Computed values

* a-InGaZnO4 at a low density of 5.53 g/cm³, Zn atom (with a share of the trapped electrons; neighbours O at 1.97 and 2.07 Å; H at 1.93 Å; nearest metal In at 2.64 Å; 1.93 Å from the defect) at an O vacancy holding one H (charge -1; as H on metal; the missing O was bonded to 1 Ga and 2 Zn; nearest metals Ga at 1.8 Å, Zn at 2.1 Å, Zn at 2.6 Å, In at 2.9 Å and Ga at 3.1 Å): r2SCAN (remark: not checked against measurements; a learned potential made the glass; the structure isn't a minimum in HSE06; it may ionize in a larger cell; metals trap two of the electrons, and in HSE06 such forms are almost never as stable as charge +1; includes a lasting rearrangement of the glass; without the cell's charged background, about 0.2 eV higher per unit of positive charge; with the core hole its sign may differ) initial-state Zn 1s binding-energy shift (relative to its element's mean in the defect-free film) 1.03 eV, initial-state Zn 1s binding-energy shift (relative to the same atom without the defect) 0.76 eV